First-principles data

crystal; symmetry; system; functional; computed band gap [eV]; lab value
Pb3GeO4; Cm; -; DFT (LDA); 1.35; -
chalcopyrite CuGaTe2; I-42d; -0.8% biaxial strain in the (001) plane; DFT (PBE); 0.21; unstrained CuGaTe2 (chalcopyrite, I-42d): band gap 1.2 eV (300 K)
Ga3V3N8; P-6; uniaxial strain ε = -1.5% along [0001]; DFT (PBEsol); 0.00; -
Ti2TaVSi4; Pmmm; uniaxial strain ε = -0.75% along [010]; LDA+SOC; 0.00; -
K3W4O12; Im-3m; -; DFT (PBE); 0.00; -
MgCdTe2; P3m1; -; PBE0@PBE; 2.63; -
Cd3HgS3Se; Pm; under uniaxial strain of +3% in the [001] direction, other dimensions fixed; DFT (PBE); 0.34; -
Si2CGe; Cm; -3.6% (010) biaxial strain, out-of-plane dimension fixed; GFN1-xTB (tight binding); 0.00; -
HfS2; -; two-dimensional structure; DFT (PBEsol); 1.08; -
Zn3HgS4; P3m1; -; HSE06@PBE; 1.85; -
Zr3GeO8; C2/m; on the lattice of Sn3GeO8; PBE0@PBE; 5.02; -
LaYSc2O6; I-42m; +1.5% biaxial strain in the (110) plane; DFT (LDA); 3.00; -
ZnTe; -; -; PBE0; 2.79; band gap 2.28 eV (zincblende, 300 K)
LaZn2; P6/mmm; -; DFT (PBEsol); 0.00; -
GeBi2Te4; -; two-dimensional structure; hybrid DFT (HSE06); 1.35; -
chalcopyrite CuAlSe2; I-42d; -; GLLB-SC; 2.52; band gap 2.67 eV (direct)